Calculated properties

Q: What does rev-vdW-DF2 give for molecularly adsorbed 1,3-cyclopentadiene on Ir(100) (remark: this method missed its lab check)?
A: The adsorption energy (negative if bound) is -3.05 eV and the formation energy (against CH4(g) and H2(g)) is 2.95 eV.

Task: estimate the DFT (r2SCAN) result for Cr dopant on the Si sublattice at the C-core Lomer dislocation (pure edge) in silicon carbide (SiC) in F4̄3m (Burgers vector 1/2⟨110⟩, line along ⟨110⟩, glide plane (001), core structure: 5/7 ring, one defect per 12.3 Å of line) (remark: the crystal between the cell's cores is strongly sheared).
Answer: distance from Cr to its nearest atom (in the bulk, charge 0) 1.95 Å, Löwdin charge of Cr (in the bulk, charge 0) 1.10 e, Hirshfeld moment of Cr (in the bulk, charge 0) 1.93 μB and relaxation volume (in the bulk, charge 0) 2.9 Å³

Task: estimate the DFT (PBEsol) result for the band of the Si-O stretch of OH bonded to Si (mixed with the motion of the slab's own bonds; the lower in wavenumber of 2 such; 2 modes per cell) at the reacting site after the step O-H* + Si(nPr)(OMe)3 → O-Si(nPr)(OMe)2* + MeOH on (101) surface of α-cristobalite SiO₂ with 4.9 Q³ silanols/nm² (1.6 nm² per periodic cell) (remark: the product may have lower forms).
Answer: mean length of the stretching bonds 1.640 Å

Q: What does DFT (r2SCAN) give for an O atom (bonded to 2 Ga and 1 Zn; 2.64 Å from the defect) at interstitial H (charge +1; as a hydroxyl; nearest metals Zn at 2.3 Å, Zn at 2.3 Å, Ga at 2.4 Å, Zn at 2.5 Å and Ga at 3.0 Å) in amorphous Ga-Zn-O with Ga:Zn = 1:1 (remark: not checked against measurements; a learned potential made the glass; without the cell's charged background, about 0.2 eV higher per unit of positive charge; with the core hole its sign may differ)?
A: The initial-state O 1s binding-energy shift (relative to its element's mean in the defect-free film) is 0.39 eV and the initial-state O 1s binding-energy shift (relative to the same atom without the defect) is 0.19 eV.

Q: What does DFT (r2SCAN) give for an In atom (bonded to 5 O; 3.83 Å from the defect) at an O vacancy (charge 0; the missing O was bonded to 1 In and 2 Zn; nearest metals Zn at 1.6 Å, Zn at 1.6 Å, In at 1.8 Å, In at 3.1 Å and In at 3.6 Å) in amorphous In-Zn oxide (In:Zn = 5:1) (remark: such values missed their lab check, which had only other elements; a learned potential made the glass; the sign means little, as η is near 1)?
A: The quadrupole coupling C_Q of ¹¹⁵In is 150 MHz and the field-gradient asymmetry η is 0.92.

Task: estimate the DD-PBE0 on r2SCAN geometries result for an interstitial Ni in PSG, P/Si = 0.125 (Fermi level in the centre of the gap) (remark: not checked against measurements; the glass is a bond-switching model).
Answer: most stable charge state 1 e

Task: estimate the optB88-vdW//rev-vdW-DF2 result for N(ads) on Rh(111) with an existing CH₂CHCH₂ coverage of 3.0 nm⁻² (slab cell with a surface area of 1.01 nm²) (remark: the same calculation in rev-vdW-DF2 missed its lab check on clean surfaces).
Answer: formation energy (against NH3(g) and H2(g)) 0.40 eV and change in adsorption energy from the clean surface (positive if weaker) 0.04 eV

Q: What does DFT (r2SCAN) give for an Y atom occupying a Hf lattice site neighboring a F atom occupying an O lattice site (Y(Hf)–F(O)) in m-hafnium dioxide (defect charge 0, O site with CN = 3, host d(O–Hf) = 2.04–2.14 Å)?
A: The Bader charge of O (one atom 2.2 Å from the defect's centre) is -1.36 e, the Bader charge of O (mean over 2 atoms 2.3 Å from the defect's centre) is -1.31 e, the Bader charge of O (one atom 2.7 Å from the defect's centre) is -1.37 e, the Bader charge of Hf (one atom 2.8 Å from the defect's centre) is 2.65 e, the Bader charge of O (one atom 2.9 Å from the defect's centre) is -1.36 e and the Bader charge of Hf (one atom 3.1 Å from the defect's centre) is 2.65 e.

Q: What does BEEF-vdW on rev-vdW-DF2 geometries give for an ordered monolayer of the phosphonic acid C8H19O3P (R-PO(OH)2 → RPO3H* + H*, R = octyl, H* on a surface anion) on pristine GaN(101̄0) (grafting density 2.43 molecules/nm², 2 per simulation cell) (remark: not checked against measurements; protons moved, so the layer isn't quite the equation's product)?
A: The reaction energy per molecule (from the uncoated surface and the gas, negative if favourable) is -5.26 eV.

Task: estimate the binary-encounter-Bethe (BEB) theory on G0W0 levels//ωB97X-D3(BJ) result for gaseous GaCl3(OMe2) (name: trichloro(dimethyl ether)gallium) (remark: not checked against measurements).
Answer: electron energy at the peak of the ionization cross section 75 eV

Task: estimate the r2SCAN ΔSCF on r2SCAN+rVV10 geometries result for a surface Co atom (bonded to 9 Co, and to 2 C and Co of the adsorbate; 0.2 Å above the adsorbate-free surface's top heavy atom; one of 2 alike) beside intact adsorbed CoCp2 on adsorbate-free Co (0001) facet (coverage 1.19 × 10¹⁴ cm⁻²) (remark: its lab check passed, but had no case like this; partly dissociated, with a bond stretched by over 18%; its calibration, in a metal, may not carry over; at best metastable, as a reacted form is lower; about the mean of a spin-split line).
Answer: core-level Co 2p3/2 binding energy (from the Fermi level, calibrated to one measured line) 778.33 eV

Task: estimate the HSE06-D3(BJ)//r2SCAN+rVV10 result for the etch step (*Ge)(*GeH)2Ge• + SF4(g) → (*Ge)(*GeH)2GeF + SF3(g) (the dangling bond taking F from SF4) on H/Ge(110) at a coverage of one H on every top-layer Ge atom (A_cell = 1.36 nm²) (remark: this method missed its lab check on barriers; its electronic state is in doubt; semilocal DFT tends to lower or remove radicals' barriers).
Answer: reverse barrier (from the adsorbed products) 1.27 eV